Calculated properties

- aluminum nitride, pair made of Ca incorporated on the Al sublattice and Zr incorporated on the Al sublattice, charge +1, spin 1/2, about C1 symmetry, nucleus: Ca with 5 N at 2.16 to 2.76 Å, part of the defect, 2.19 Å from the atom with the most spin: hybrid DFT (HSE06) (remark: the isotropic part lacks core polarization) A_iso(⁴³Ca) -18.2 MHz, anisotropic ⁴³Ca hyperfine constant b (A∥ = a + 2b) -8.92 MHz
- anatase TiO2(001) with a terminal hydroxyl coverage of 4.7 OH/nm², reaction O-H* + O-Ti(OMe)3* → (O)2Ti(OMe)2* + MeOH (later ligand exchange; following O-H* + Ti(OMe)4 → O-Ti(OMe)3* + MeOH; the grafted Ti is bonded to one O and one OH of the surface), A = 1.28 nm² per surface cell: r2SCAN+rVV10 (remark: not checked against measurements) reaction energy to separated products at the most favourable site found 0.93 eV
- amorphous indium gallium zinc oxide with an atomic ratio of In:Ga:Zn = 4:1:1, O atom (bonded to 3 In and 1 Ga at 1.87 to 2.45 Å), defect-free quenched configuration #7: DFT (r2SCAN) (remark: such values missed their lab check; a learned potential made the glass) ¹⁷O C_Q 3.22 MHz, EFG asymmetry parameter η 0.87
- Al1 Mo3 [#223], diffusion of interstitial P: r2SCAN + harmonic transition-state theory (remark: not checked against measurements; most of the impurity would be trapped at vacancies, so a measured diffusivity would be lower) log₁₀[D(100 °C)/(m² s⁻¹)] -10.0, log₁₀[D(400 °C)/(m² s⁻¹)] -8.5, log₁₀[D(800 °C)/(m² s⁻¹)] -7.9, Arrhenius activation energy Ea of diffusion at 400 °C 0.24 eV, log10 of the diffusion pre-exponential factor D0 (m²/s) at 400 °C -6.8
- rutile-type TiO2 with 1 Be and 2 Sb substituted on the Ti sublattice per 16-formula-unit cell, lowest-energy configuration found, relaxed to zero stress, space group P1, ideal rutile axes with a ≤ b, single domain at 0 K and constant strain: DFT (PBEsol) (remark: the same calculation in r2SCAN+rVV10 missed its lab check; the rutile cell is partly reconstructed; the rutile cell can't hold a distortion that may lower it; the cell is polar, so this may be a frozen ferroelectric's response; undoped rutile TiO2 comes out much too soft) effective dielectric constant along the c axis over a ±1 MV/cm field range 160, dielectric polarization induced by a c-axis bias of 1 MV/cm of the stiffer polarity 13.91 μC cm⁻², energy storage density at 1 MV/cm in the stiffer direction along the c axis 6.19 J/cm³, induced polarization P_ind at E = 1 MV/cm (along c, softer polarity) 14.24 μC cm⁻², stored energy density W at E = 1 MV/cm (E ∥ c, softer sense) 6.34 J/cm³
- the aqueous cleavage of the Si-Si bond of Si(OH)F-Si on an edge of a ten-atom cage cut from silicon and capped with H, as on a (100) face (a cluster model of silicon) by water (helped by NH3), 3 further explicit waters, etchant at 1 mol/L, associative path: LC-ωPBE-D3(BJ)/SMD//B3LYP-D4 (remark: this method missed its lab check; the change with temperature is unreliable) log10 of the reaction rate per bond in 1/s from the Eyring equation at 80 °C with 1 M etchant 4.2
- gaseous Mo(CO)3(CNMe), name: tricarbonyl(methyl isocyanide)molybdenum: G0W0@ωB97X-D3(BJ)//ωB97X-D3(BJ) (remark: not checked against measurements) ionisation energy of occupied level 13, counted from the highest, degenerate levels grouped 19.0 eV, ionisation energy of occupied level 14, counted from the highest, degenerate levels grouped 25.4 eV, ionisation energy of occupied level 15, counted from the highest, degenerate levels grouped 30.2 eV, ionisation energy of occupied level 16, counted from the highest, degenerate levels grouped 33.0 eV
- 4H-silicon carbide, Be incorporated on the C sublattice, 4H polytype, charge +1, spin 3/2, on the quasi-cubic site of C, about C3v symmetry, nucleus: Si with 3 C at 1.85 Å and 1 Be at 2.11 Å, 2.11 Å from the atom with the most spin: DD-PBE0 on HSE06 geometries (remark: this charge is never the stable one) Voronoi spin population of the atom 0.224 electrons